Formula	Symmetry	Method	Result
C<sub>6</sub>H<sub>5</sub>N<sub>3</sub>O	P2<sub>1</sub>/c, #14	r²SCAN + SOC	valence spin splitting 0.00 meV; valence spin splitting coefficient α 0.00 eV Å; conduction spin splitting 0.00 meV; conduction spin splitting coefficient α 0.00 eV Å
Sr4SbPO	I4mm	r²SCAN + SOC	valence spin splitting 0.00 meV; conduction spin splitting 0.00 meV
Li<sub>3</sub>AtCl<sub>2</sub>	Imm2, #44	r²SCAN + SOC	valence spin splitting 3 meV; valence spin splitting coefficient α 0.19 eV Å; conduction spin splitting 0.00 meV
CdAl<sub>2</sub>Br<sub>6</sub>Cl<sub>2</sub>	P-3, #147	r²SCAN + SOC	valence spin splitting 0.00 meV; valence spin splitting coefficient α 0.00 eV Å; conduction spin splitting 0.00 meV; conduction spin splitting coefficient α 0.00 eV Å
KYHgS3	Cmcm	r²SCAN + SOC	valence spin splitting 0.00 meV; valence spin splitting coefficient α 0.00 eV Å; conduction spin splitting 0.00 meV; conduction spin splitting coefficient α 0.00 eV Å
C<sub>18</sub>H<sub>22</sub>MgO<sub>14</sub>	P-1, #2	r²SCAN + SOC	valence spin splitting 0.00 meV; valence spin splitting coefficient α 0.00 eV Å; conduction spin splitting 0.00 meV; conduction spin splitting coefficient α 0.00 eV Å
AgHg<sub>2</sub>GaS<sub>4</sub>	I-42m, #121	r²SCAN + SOC	valence spin splitting 41 meV; valence spin splitting coefficient α 0.33 eV Å; conduction spin splitting 0.00 meV; conduction spin splitting coefficient α 0.14 eV Å
SrMg<sub>2</sub>Sn<sub>2</sub>O<sub>7</sub>	I4/mmm, #139	r²SCAN + SOC	valence spin splitting 0.00 meV; valence spin splitting coefficient α 0.00 eV Å; conduction spin splitting 0.00 meV; conduction spin splitting coefficient α 0.00 eV Å
SrCaCdAsP	Cmc21	r²SCAN + SOC	valence spin splitting 12 meV; valence spin splitting coefficient α 0.58 eV Å; conduction spin splitting 0.00 meV
Ga<sub>4</sub>SnS<sub>7</sub>	Pc, #7	r²SCAN + SOC	valence spin splitting 0.00 meV; conduction spin splitting 0.00 meV
Cs<sub>2</sub>PbGeCl<sub>6</sub>	Fm-3m, #225	r²SCAN + SOC	valence spin splitting 0.00 meV; valence spin splitting coefficient α 0.00 eV Å; conduction split off energy 1.05 eV; conduction spin splitting 0.00 meV; conduction spin splitting coefficient α 0.00 eV Å
FrHCl<sub>2</sub>	Immm, #71	r²SCAN + SOC	valence spin splitting 0.00 meV; valence spin splitting coefficient α 0.00 eV Å; conduction spin splitting 0.00 meV; conduction spin splitting coefficient α 0.00 eV Å
CaAu2SnS4	I222	r²SCAN + SOC	valence spin splitting 9 meV; valence spin splitting coefficient α 0.13 eV Å; conduction spin splitting 5 meV; conduction spin splitting coefficient α 0.26 eV Å
SrPtTeO<sub>6</sub>	P312, #149	r²SCAN + SOC	valence spin splitting 150 meV; conduction spin splitting 93 meV
C10H10O2S2	C2/c	r²SCAN + SOC	valence spin splitting 0.00 meV; valence spin splitting coefficient α 0.00 eV Å; conduction spin splitting 0.00 meV; conduction spin splitting coefficient α 0.00 eV Å
Rb2Ag2HfTe4	C222	r²SCAN + SOC	valence spin splitting 10 meV; valence spin splitting coefficient α 0.18 eV Å; conduction spin splitting 6 meV; conduction spin splitting coefficient α 0.21 eV Å
CsAcZnO<sub>3</sub>	P2<sub>1</sub>/m, #11	r²SCAN + SOC	valence spin splitting 0.00 meV; valence spin splitting coefficient α 0.00 eV Å; conduction spin splitting 0.00 meV; conduction spin splitting coefficient α 0.00 eV Å
C<sub>2</sub>F<sub>4</sub>	P2<sub>1</sub>/c, #14	r²SCAN + SOC	valence spin splitting 0.00 meV; valence spin splitting coefficient α 0.00 eV Å; conduction spin splitting 0.00 meV; conduction spin splitting coefficient α 0.00 eV Å
KMoO<sub>2</sub>(AsO<sub>4</sub>)	Pnma, #62	r²SCAN + SOC	valence spin splitting 0.00 meV; valence spin splitting coefficient α 0.00 eV Å; conduction spin splitting 0.00 meV; conduction spin splitting coefficient α 0.00 eV Å
LiCa<sub>2</sub>NSe	P4/mmm, #123	r²SCAN + SOC	valence spin splitting 0.00 meV; valence spin splitting coefficient α 0.00 eV Å; conduction spin splitting 0.00 meV; conduction spin splitting coefficient α 0.00 eV Å
RaSr<sub>2</sub>Sb<sub>2</sub>	P-3m1, #164	r²SCAN + SOC	valence spin splitting 0.00 meV; valence spin splitting coefficient α 0.00 eV Å; conduction spin splitting 0.00 meV; conduction spin splitting coefficient α 0.00 eV Å
C4H8Cl3NO	Cc	r²SCAN + SOC	valence spin splitting 0.00 meV; conduction spin splitting 0.00 meV
Na<sub>3</sub>Sr<sub>2</sub>F<sub>7</sub>	I4/mmm, #139	r²SCAN + SOC	valence spin splitting 0.00 meV; valence spin splitting coefficient α 0.00 eV Å; conduction spin splitting 0.00 meV; conduction spin splitting coefficient α 0.00 eV Å
LiUO2(BO3)	P21/c	r²SCAN + SOC	valence spin splitting 0.00 meV; valence spin splitting coefficient α 0.00 eV Å; conduction spin splitting 0.00 meV; conduction spin splitting coefficient α 0.00 eV Å
(NH4)4Rh(NO3)Cl6	R32	r²SCAN + SOC	valence spin splitting 14 meV; valence spin splitting coefficient α 0.07 eV Å; conduction spin splitting 0.00 meV
CsKBi<sub>2</sub>O<sub>4</sub>	C2, #5	r²SCAN + SOC	valence spin splitting 0.00 meV; valence spin splitting coefficient α 0.06 eV Å; conduction spin splitting 45 meV
MoTeS	P63mc	r²SCAN + SOC	valence spin splitting 0.00 meV; conduction spin splitting 23 meV
K<sub>2</sub>NaInI<sub>4</sub>	P2/m, #10	r²SCAN + SOC	valence spin splitting 0.00 meV; valence spin splitting coefficient α 0.00 eV Å; conduction spin splitting 0.00 meV; conduction spin splitting coefficient α 0.00 eV Å
Fr3AlF6	Fm-3m	r²SCAN + SOC	valence spin splitting 0.00 meV; valence spin splitting coefficient α 0.00 eV Å; conduction spin splitting 0.00 meV; conduction spin splitting coefficient α 0.00 eV Å
YIn<sub>3</sub>S<sub>6</sub>	P2<sub>1</sub>/m, #11	r²SCAN + SOC	valence spin splitting 0.00 meV; valence spin splitting coefficient α 0.00 eV Å; conduction spin splitting 0.00 meV; conduction spin splitting coefficient α 0.00 eV Å
C<sub>24</sub>H<sub>30</sub>N<sub>4</sub>NiO<sub>2</sub>	P-1, #2	r²SCAN + SOC	valence spin splitting 0.00 meV; valence spin splitting coefficient α 0.00 eV Å; conduction spin splitting 0.00 meV; conduction spin splitting coefficient α 0.00 eV Å
NaBS<sub>2</sub>	R-3c, #167	r²SCAN + SOC	valence spin splitting 0.00 meV; valence spin splitting coefficient α 0.00 eV Å; conduction spin splitting 0.00 meV; conduction spin splitting coefficient α 0.00 eV Å